formula & symmetry & system & method & result \\
\hline
GdCoAl$_{5}$ & P4/mmm & - & LDA+U & total magnetic moment per atom 1.01 μ_B/atom \\
ordered Al$_{0.5}$Ga$_{0.5}$PTe$_{2}$Se$_{2}$ & P1 & uniaxial strain ∥ [100]: +0.5% & DFT (PBEsol) & electron effective mass m* 0.63 m_0 \\